Ba3Sr3Mn4Cr2O18 in P321 by r2SCAN, with faces that a learned potential relaxed and DFT didn't => formation energy of a 5 nm nanoparticle from MLIP-relaxed slabs (no DFT relaxation) -2.498 eV/atom
tetragonal K2MgSiS4 in P42/mcm, #132 by r2SCAN+rVV10 => heat of formation -1.33 eV/atom
W2Se3S in R3m by HSE06 => calculated lowest direct bandgap 1.96 eV, calculated band gap with SOC 1.56 eV
monoclinic Mn4SiP3 in Pm, #6 by r2SCAN => theoretical density 5.63 g/cm³, energy relative to the most stable decomposition products 20 meV per atom, E_coh per atom 3.95 eV/atom, Fermi-level density of states 0.43 per eV per atom
tetragonal Mg2GeSiP4 in I-4, #82 by r2SCAN+rVV10 => shear modulus μ 36 GPa, Young's modulus 92 GPa
monoclinic copper germanate in C2/m, #12, (201) facet by r2SCAN+U+rVV10 => E_surf 0.29 J/m2
Sc2HfC2Br in P63/mmc by r2SCAN => mean atomic volume 15.3 Å3/atom
wurtzite boron antimonide by r2SCAN => theoretical density 6.10 g/cm³, energy relative to the most stable decomposition products 310 meV per atom, E_coh per atom 4.06 eV/atom